Computed values

The initial uptake of dicarbonyl(cyclopentadienyl)cobalt with no inhibitor on clean (110) surface of molybdenum in comparison with amorphous SiO$_{2}$ bearing 4.1 OH per square nanometer (precursor at 10 Pa) was studied in transition-state theory on rev-vdW-DF2//r²SCAN+rVV10 (no better than guessing on published processes) (remark: this method missed its lab check on sticking probabilities; first steps on ideal surfaces, not a film's selectivity; one patch of a glass that a learned potential made; the slab has a lower form; this approach missed its lab check on selectivity; uptake on Mo(110) may be too high; uptake on SiO2 may be too low), where its decadic logarithm of the uptake rate ratio r(Mo(110))/r(SiO$_{2}$) at 150 °C equals 18.4, its decadic logarithm of the uptake rate ratio r(Mo(110))/r(SiO$_{2}$) at 250 °C equals 15.8 and its decadic logarithm of the uptake rate ratio r(Mo(110))/r(SiO$_{2}$) at 350 °C equals 13.9.